Relaxed structures from a DFT study of the aqueous cleavage of the Si-O bond of Si(OH)2F-OSi(OH)3 (a cluster model of SiO2) by H2F3⁻; 3 further explicit waters

They can include metastable forms and fragments. Learned potentials proposed many of the starting structures.

The reactants' complex (4 F, 13 H, 9 O and 2 Si atoms, charge -1, singlet), relaxed in B3LYP-D4 in a continuum of water:
28
pbc="F F F"
O -0.737 1.155 1.804
Si -1.806 0.933 0.586
O -3.298 1.224 1.186
O -1.508 1.991 -0.605
O -1.711 -0.611 0.078
Si -1.407 -1.809 -0.963
O -0.727 -1.298 -2.335
O -0.624 -3.013 -0.217
F -2.823 -2.424 -1.42
F 1.102 -2.224 1.563
F -0.038 -1.012 3.19
F 1.659 -0.44 -2.121
O 1.835 1.8 0.898
O 0.935 2.051 -1.717
O 2.453 -0.586 0.173
H -0.527 0.386 2.385
H -4.071 1.078 0.619
H -0.62 2.009 -1.055
H 0.223 -0.971 -2.293
H 0.039 -2.775 0.484
H 2.112 -0.583 -0.823
H 1.235 1.145 -1.994
H 0.474 -1.567 2.479
H 0.956 1.679 1.323
H 1.612 2.116 -0.007
H 1.105 2.643 -2.465
H 2.239 0.354 0.537
H 1.918 -1.253 0.714
